Simulation summary

[DFT-PBEsol] Cs2GeI6 [Fm-3m], -3.6% uniaxial strain along [110], other dimensions held: minimum optical phonon frequency ω_min at the Γ point (imaginary modes negative) = 22.05 1/cm
[DFT-PBE] C2TeZn5 [P-62m], -3% biaxial strain in the (0001) plane, other dimensions held: minimum optical phonon frequency ω_min at the Γ point (imaginary modes negative) = 45.34 1/cm
[PET-MAD-S 1.6+D3(BJ) (machine-learned potential)] Al2As5Ga5P2 [R3m]: minimum optical phonon frequency ω_min at the Γ point (imaginary modes negative) = 37.04 1/cm
[PBE+D3(BJ)] Ga2SSe [R3m], +3.38% shear strain between [1-100] and [0001]: minimum optical phonon frequency ω_min at the Γ point (imaginary modes negative) = 61.25 1/cm
[DFT-PBE] HfSiO4 (hafnium silicate) [F-43m], +2% biaxial strain in the (111) plane, other dimensions held: minimum optical phonon frequency ω_min at the Γ point (imaginary modes negative) = 120.5 1/cm, average high-frequency dielectric constant = 2.243 [lab value: unstrained HfSiO4 (phase not stated): electronic permittivity 3.8]
[vdW-DF2] Mg2SSe [P-4m2]: minimum optical phonon frequency ω_min at the Γ point (imaginary modes negative) = 125.3 1/cm
[DFT-PBEsol] SeTeW, nanosheet, +4.5% biaxial strain in its plane: minimum optical phonon frequency ω_min at the Γ point (imaginary modes negative) = 133.4 1/cm
[DFT-PBEsol] AlGaN3Sc [I4mm], -3% biaxial strain in the (001) plane: minimum optical phonon frequency ω_min at the Γ point (imaginary modes negative) = 164.3 1/cm
[PET-OMat-S (machine-learned potential)] Cu2GaAlTe4 [I-4]: minimum optical phonon frequency ω_min at the Γ point (imaginary modes negative) = 52.56 1/cm
[PET-OMat-S (machine-learned potential)] N2RuZr [R-3m], +3.6% shear strain between [0001] and [1-100]: minimum optical phonon frequency ω_min at the Γ point (imaginary modes negative) = 51.62 1/cm
[PET-OMat-S (machine-learned potential)] spinel Ni3O4, +2% biaxial strain in the (001) plane: minimum optical phonon frequency ω_min at the Γ point (imaginary modes negative) = -59.77 1/cm
[revPBE+D3(BJ)] hcp cadmium [P6_3/mmc]: minimum optical phonon frequency ω_min at the Γ point (imaginary modes negative) = 37.31 1/cm
[DFT-PBE] In2PSb [P3m1]: minimum optical phonon frequency ω_min at the Γ point (imaginary modes negative) = 37.90 1/cm
[MACE-MPA-0 (machine-learned potential)] NbO4Ta [Cmmm]: minimum optical phonon frequency ω_min at the Γ point (imaginary modes negative) = 86.38 1/cm
[PET-OMat-S+D3(BJ) (machine-learned potential)] AlAsB5N5 [Cm]: minimum optical phonon frequency ω_min at the Γ point (imaginary modes negative) = 36.33 1/cm
[DFT-PBE] hawleyite (cadmium sulphide), +1.5% biaxial strain in the (111) plane: minimum optical phonon frequency ω_min at the Γ point (imaginary modes negative) = 207.4 1/cm
[DFT-PBEsol] PdPtSe2 [P-3m1]: minimum optical phonon frequency ω_min at the Γ point (imaginary modes negative) = 56.25 1/cm
[PET-OMAD-S+D3(BJ) (machine-learned potential)] CdS2Zn [P3m1]: minimum optical phonon frequency ω_min at the Γ point (imaginary modes negative) = 49.53 1/cm
[PET-OMat-S (machine-learned potential)] Cd2CrNiPt2 [R3m] (remark: not the ground state): minimum optical phonon frequency ω_min at the Γ point (imaginary modes negative) = 26.55 1/cm
[PET-OMat-S (machine-learned potential)] S8Sn3Zr [R-3m], +1.6% uniaxial strain along [0001]: minimum optical phonon frequency ω_min at the Γ point (imaginary modes negative) = 29.56 1/cm
[PBE+D3(BJ)] SSb2SeTe [R3m], +1.5% biaxial strain in the (0001) plane, other dimensions held: minimum optical phonon frequency ω_min at the Γ point (imaginary modes negative) = 45.45 1/cm
[DFT-PBE] In2GaAlO6 [P-6m2]: minimum optical phonon frequency ω_min at the Γ point (imaginary modes negative) = 85.64 1/cm, average high-frequency dielectric constant = 4.286, isotropically averaged refractive index n(λ → ∞) = 2.070
[rev-vdW-DF2] TiS2 (titanium disulfide) [P-3m1]: minimum optical phonon frequency ω_min at the Γ point (imaginary modes negative) = 149.2 1/cm
[PET-MAD-S 1.6 (machine-learned potential)] cinnabar mercury telluride, +1.5% biaxial strain in the (0001) plane: minimum optical phonon frequency ω_min at the Γ point (imaginary modes negative) = 24.33 1/cm
[PET-OMAD-S (machine-learned potential)] AlCa2Sb [Amm2]: minimum optical phonon frequency ω_min at the Γ point (imaginary modes negative) = 95.00 1/cm
[DFT (LDA)] CSi3 [P3m1]: minimum optical phonon frequency ω_min at the Γ point (imaginary modes negative) = 135.5 1/cm
[DFT-PBEsol] TlAsO4 [I-4]: minimum optical phonon frequency ω_min at the Γ point (imaginary modes negative) = 28.94 1/cm
[GFN1-xTB (tight binding)] MoSe2 (molybdenum diselenide), nanosheet, +0.5% uniaxial strain in its plane, at right angles to a shortest lattice vector: minimum optical phonon frequency ω_min at the Γ point (imaginary modes negative) = 139.5 1/cm
[optB88-vdW] MoSeTe [P6_3mc]: minimum optical phonon frequency ω_min at the Γ point (imaginary modes negative) = 20.36 1/cm
[MACE-MPA-0 (machine-learned potential)] AlLuPdZn [F-43m]: minimum optical phonon frequency ω_min at the Γ point (imaginary modes negative) = 77.49 1/cm
[rVV10] omega-tantalum [P6/mmm]: minimum optical phonon frequency ω_min at the Γ point (imaginary modes negative) = -102.6 1/cm
[DFT-PBEsol] As2B5P3 [R3m], -1.5% uniaxial strain along [0001]: minimum optical phonon frequency ω_min at the Γ point (imaginary modes negative) = 106.0 1/cm, average high-frequency dielectric constant = 9.559, isotropically averaged refractive index n(λ → ∞) = 3.092, double refraction (ne − no) = -0.018